1. third transition state in the aqueous oxidation of the Ga-As bond of Ga(OH)2(H2O)-AsH2 (a cluster model of GaAs) by H2O2 with H3O⁺, 3 further explicit waters, etchant at 1 mol/L, its parts already together, multistep oxidation; at this point: Ga-As breaks: B3LYP-D4/C-PCM Ga-As distance (bond to the leaving group) 2.911 Å, magnitude of the imaginary frequency 60 cm-1
2. first intermediate in the aqueous oxidation of the Ga-As bond of Ga(OH)2(H2O)-AsH2 (a cluster model of GaAs) by H2O2, 4 further explicit waters, etchant at 1 mol/L, multistep oxidation; at this point: with the bond whole and no new group other than water on the metal after the oxidant has split: B3LYP-D4/C-PCM Ga-As distance (bond to the leaving group) 2.464 Å
3. the second transition state in the aqueous oxidation of the Ga-As bond of Ga(OH)2(H2O)-AsH2 (a cluster model of GaAs) by H2O2, 4 further explicit waters, etchant at 1 mol/L, multistep oxidation; at this point: 2 H transfers: B3LYP-D4/C-PCM Ga-As distance (bond to the leaving group) 2.481 Å, magnitude of the imaginary frequency 672 cm-1
4. the second intermediate in the aqueous cleavage of the Ga-As bond of Ga(OH)2(H2O)-AsH2 (a cluster model of GaAs) by HBr, 3 further explicit waters, etchant at 1 mol/L, its parts already together, a path on which the metal first binds the new group; at this point: with the bond whole and a new group other than water on the metal: B3LYP-D4/C-PCM Ga-As distance (bond to the leaving group) 2.483 Å, Ga-Br distance (new bond) 2.376 Å, angle between the new bond and the bond to the leaving group 110 degrees
5. 2nd intermediate of Ga-As scission in GaAs wet etching (etchant H<sub>3</sub>PO<sub>4</sub>, water solvent, cluster model Ga(OH)<sub>2</sub>(H<sub>2</sub>O)-AsH<sub>2</sub>), 4 further explicit waters, etchant at 1 mol/L, a path on which the metal first binds the new group; at this point: with the bond whole and a new group other than water on the metal: B3LYP-D4/C-PCM Ga-As distance (bond to the leaving group) 2.477 Å
6. intermediate in the aqueous cleavage of the Ga-As bond of Ga(OH)2(H2O)-AsH2 (a cluster model of GaAs) by acid hydrolysis with H3O⁺, 4 further explicit waters, etchant at 1 mol/L, hydrolysis; at this point: with the bond whole and no new group other than water on the metal: B3LYP-D4/C-PCM Ga-As distance (bond to the leaving group) 2.724 Å
7. gaseous Ga(AsH3)⁻, triplet, anion of: (arsine)gallium: ωB97X-D3(BJ) Ga-As distance 2.660 Å
8. TS3 for Ga–As bond cleavage in Ga(OH)<sub>2</sub>(H<sub>2</sub>O)-AsH<sub>2</sub> (GaAs cluster model) by aqueous HF<sub>2</sub>⁻, 3 further explicit waters, etchant at 1 mol/L, a path on which the metal first binds the new group; at this point: Ga-As breaks: B3LYP-D4/C-PCM (remark: the vibrations don't confirm a saddle) Ga-As distance (bond to the leaving group) 3.195 Å, magnitude of the imaginary frequency 28 cm-1